diamond cubic Si, N_{i}-Sn_{Si} associate, lowest-energy configuration for each charge state; DD-r2SCAN; lowest principal value of the force dipole tensor at defect charge q = -1, Fermi level at the top of the valence band (positive when it dilates the crystal) -3.4 eV; intermediate principal value of the elastic dipole tensor (positive = expansive) for charge state -1, Fermi level at the VBM 8.7 eV; largest elastic dipole eigenvalue at charge -1, Fermi energy at the valence-band maximum (positive if the lattice expands) 19.8 eV
4H-SiC, V_{C}-P_{Si} associate, lowest-energy configuration for each charge state; HSE06 (remark: not checked against measurements); lowest principal value of the force dipole tensor at defect charge q = -1, Fermi level at the top of the valence band (positive when it dilates the crystal) -22.5 eV; intermediate principal value of the elastic dipole tensor (positive = expansive) for charge state -1, Fermi level at the VBM 2.8 eV; largest elastic dipole eigenvalue at charge -1, Fermi energy at the valence-band maximum (positive if the lattice expands) 9.3 eV
w-AlN, V_{Al}-Zr_{Al} associate, lowest-energy configuration for each charge state; DD-r2SCAN (remark: not checked against measurements); lowest principal value of the force dipole tensor at defect charge q = -2, Fermi level at the top of the valence band (positive when it dilates the crystal) -11.0 eV; intermediate principal value of the elastic dipole tensor (positive = expansive) for charge state -2, Fermi level at the VBM 29.4 eV; largest elastic dipole eigenvalue at charge -2, Fermi energy at the valence-band maximum (positive if the lattice expands) 32.2 eV
monoclinic HfO2 in P21/c, V_{Hf}-Nb_{Hf} associate, ground-state configuration along the migration path; PBEsol (remark: a rival form or path lies close; not checked against measurements); lowest principal value of the force dipole tensor at defect charge q = -3, Fermi level at the top of the valence band (positive when it dilates the crystal) -0.1 eV; intermediate principal value of the elastic dipole tensor (positive = expansive) for charge state -3, Fermi level at the VBM 2.0 eV; largest elastic dipole eigenvalue at charge -3, Fermi energy at the valence-band maximum (positive if the lattice expands) 15.4 eV
wurtzite GaN, point defect Fe_{i}, lowest-energy configuration for each charge state; HSEsol (remark: not checked against measurements); lowest principal value of the force dipole tensor at defect charge q = +2, Fermi level at the top of the valence band (positive when it dilates the crystal) 10.2 eV; intermediate principal value of the elastic dipole tensor (positive = expansive) for charge state +2, Fermi level at the VBM 17.9 eV; largest elastic dipole eigenvalue at charge +2, Fermi energy at the valence-band maximum (positive if the lattice expands) 19.5 eV
corundum (Al2O3), point defect Na_{i}, ground-state configuration along the migration path; r2SCAN (remark: not checked against measurements); lowest principal value of the force dipole tensor at defect charge q = +1, Fermi level at the top of the valence band (positive when it dilates the crystal) 8.5 eV; intermediate principal value of the elastic dipole tensor (positive = expansive) for charge state +1, Fermi level at the VBM 8.5 eV; largest elastic dipole eigenvalue at charge +1, Fermi energy at the valence-band maximum (positive if the lattice expands) 30.1 eV
ZnGaInO4 in P2/m, V_{Zn}-W_{In} associate, no cation disorder, lowest-energy defect geometry at each charge; HSE06 (remark: the supercell may bias an open shell's anisotropy; not checked against measurements); lowest principal value of the force dipole tensor at defect charge q = 0 (positive when it dilates the crystal) -6.2 eV; intermediate principal elastic dipole component, charge 0 (sign convention: positive = expansive) -4.1 eV; largest eigenvalue of the defect force-dipole tensor at charge 0 (positive when the defect expands the lattice) 1.1 eV